Calculated properties

rev-vdW-DF2 run on OH adsorbed on Al/Rh-terminated RhAl(110) finished: Bader net charge Q_ads = -0.85 e, work function shift on adsorption at 1 adsorbate per 1.01 nm² = -0.51 eV, highest harmonic vibrational frequency of the adsorbate = 3580 1/cm
rev-vdW-DF2 run on cyclo[CH(Si)CHCHCHCH] adsorbed on Si-terminated hexagonal MoSi2(10-11) finished: Bader net charge Q_ads = -1.02 e, work function shift on adsorption at 1 adsorbate per 1.07 nm² = -0.64 eV, highest harmonic vibrational frequency of the adsorbate = 3111 1/cm
rev-vdW-DF2 run on cyclo-C(CH)CHCHCHCH adsorbed on Rh(211) finished: Bader net charge Q_ads = -0.36 e, work function shift on adsorption at 1 adsorbate per 1.07 nm² = -0.69 eV, highest harmonic vibrational frequency of the adsorbate = 3132 1/cm
r²SCAN+rVV10 run on SiMe3(NMe2) adsorbed on 4H-SiC(0001), with one OH on each top Si atom, coverage 1.02 per nm², intact (remark: an idealized termination) finished: sum of the net atomic Bader charges over the adsorbate = 0.05 e, E_vac(after adsorption) − E_vac(before adsorption) = -0.38 eV
r²SCAN+rVV10 run on ZrCl₄ on the Si(100)-(2×1):F surface, one F on every dimer atom, coverage 0.85 per nm², intact (remark: at best metastable, as a reacted form is lower in r2SCAN+rVV10) finished: sum of the net atomic Bader charges over the adsorbate = 0.07 e, E_vac(after adsorption) − E_vac(before adsorption) = 0.04 eV
r²SCAN+rVV10 run on tricarbonyl(2,3-dimethylbutadiene)ruthenium adsorbed on bare β-Mo2N(001), coverage 0.69 per nm², intact (remark: partly dissociated, with a bond stretched by over 18%; the surface is metastable, as it has a lower form) finished: sum of the net atomic Bader charges over the adsorbate = -2.56 e, work function change upon adsorption = 0.23 eV
rev-vdW-DF2 run on AlH3Cl adsorbed on Mo(110) (remark: a bond is so stretched that an adsorbate may be little more than its pieces; some starts fell apart, so it may be short-lived) finished: Bader net charge Q_ads = -0.66 e, work function shift on adsorption at 1 adsorbate per 1.12 nm² = 0.47 eV, highest harmonic vibrational frequency of the adsorbate = 1472 1/cm
r²SCAN+rVV10 run on ZrCl4 adsorbed on fluorinated monoclinic HfO2(-111), with 18.3 F per nm², coverage 0.76 per nm², intact (remark: partly dissociated, with a bond stretched by over 18%; the surface is metastable, as it has a lower form) finished: sum of the net atomic Bader charges over the adsorbate = 0.15 e, E_vac(after adsorption) − E_vac(before adsorption) = 0.46 eV
r²SCAN+rVV10 run on SiHCl₃ on a free-standing graphene monolayer, coverage 0.77 per nm², intact finished: sum of the net atomic Bader charges over the adsorbate = 0.00 e, work function change upon adsorption = -0.19 eV
rev-vdW-DF2 run on Ru(CH3NC(CH3)NCH2)(Me-amd)(CO)2 adsorbed on Ru/Si-terminated CsCl-type RuSi(110), Me-amd: N,N'-dimethylacetamidinate (remark: some starts fell apart, so it may be short-lived) finished: Bader net charge Q_ads = -1.70 e, work function shift on adsorption at 1 adsorbate per 1.7 nm² = -1.14 eV, highest harmonic vibrational frequency of the adsorbate = 3068 1/cm
rev-vdW-DF2 run on Si-terminated TaSi₂(101̄2) slab with adsorbed cyclo[CH(SiCl)CHCHCHCH] finished: Bader net charge Q_ads = -1.58 e, work function shift on adsorption at 1 adsorbate per 1.53 nm² = -0.19 eV, highest harmonic vibrational frequency of the adsorbate = 3120 1/cm
rev-vdW-DF2 run on Ru(cyclo-CCHCHCHCH)(CH₃)(CO)₂(ads) on Ru(0001) finished: Bader net charge Q_ads = -1.00 e, work function shift on adsorption at 1 adsorbate per 1.59 nm² = -0.29 eV, highest harmonic vibrational frequency of the adsorbate = 3100 1/cm
rev-vdW-DF2 run on BHN(C(CH₃)(NCH(CH₃)₂))(CH(CH₃)₂)(ads) on Co(0001) finished: Bader net charge Q_ads = -0.18 e, work function shift on adsorption at 1 adsorbate per 1.33 nm² = -1.51 eV, highest harmonic vibrational frequency of the adsorbate = 3145 1/cm
rev-vdW-DF2 run on SiF₄* on Si-precovered Ir(211), 16.4 Si nm⁻², 1.09 nm² cell (remark: the surface itself rearranges; the layer rearranges into a lower form than its reference; the layer is metastable) finished: Bader net charge Q_ads = -0.06 e, adsorption-induced work function change = -0.01 eV, highest harmonic vibrational frequency of the adsorbate = 983 1/cm
r²SCAN+rVV10 run on CoCp(CO)2 adsorbed on bare α-Al2O3(0001), coverage 0.73 per nm², intact finished: sum of the net atomic Bader charges over the adsorbate = -0.02 e, E_vac(after adsorption) − E_vac(before adsorption) = -0.90 eV
rev-vdW-DF2 run on CCHCHCHC on the Al/Ni-terminated (110) surface of NiAl finished: Bader net charge Q_ads = -1.92 e, work function shift on adsorption at 1 adsorbate per 0.94 nm² = -0.54 eV, highest harmonic vibrational frequency of the adsorbate = 3075 1/cm